Task: estimate the HSE06 result for Hg2Zn3S5 (space group R3m) (-3% uniaxial strain along [1-100]).
Answer: unit-cell parameter a 3.886 Å, unit cell dimension c 49.45 Å, calculated density 5.714 g/cm³, nearest-neighbor distance averaged over all atoms 2.380 Å, distance from sulfur to the closest atom in its first coordination shell 2.331 Å and maximum first-shell bond length around sulfur 2.535 Å